formula  symmetry  functional  result
Rb3PdO2  Pnnm  r2SCAN+rVV10  average Bader charge of Rb 0.78 e; average Bader charge of Pd 0.05 e; average Bader charge of O -1.20 e
Cs2Hg2NiBr8  C2/m  r2SCAN+U+rVV10  average Bader charge of Cs 0.84 e; average Bader charge of Hg 0.71 e; average Bader charge of Ni 1.02 e; average Bader charge of Br -0.52 e
K₄Ce₃InS₈  #166  r2SCAN+rVV10  average Bader charge of K 0.80 e; average Bader charge of Ce 1.89 e; average Bader charge of In 1.40 e; average Bader charge of S -1.29 e
Na₃BiNp₂Se₆  #12  r2SCAN+rVV10  average Bader charge of Na 0.86 e; average Bader charge of Bi 1.19 e; average Bader charge of Np 1.79 e; average Bader charge of Se -1.22 e
VRh₄Zn₂Ge  #123  r2SCAN meta-GGA  average Bader charge of V 1.24 e; average Bader charge of Rh -0.64 e; average Bader charge of Zn 0.45 e; average Bader charge of Ge 0.43 e
C₂₀H₂₀I₂N₈  #2  r2SCAN+rVV10  average Bader charge of H 0.12 e
CaNiN  #123  r2SCAN meta-GGA  average Bader charge of Ca 1.44 e; average Bader charge of Ni 0.06 e; average Bader charge of N -1.50 e
FeAl₂S₄  #227  r2SCAN meta-GGA  average Bader charge of Fe 1.10 e; average Bader charge of Al 2.37 e; average Bader charge of S -1.46 e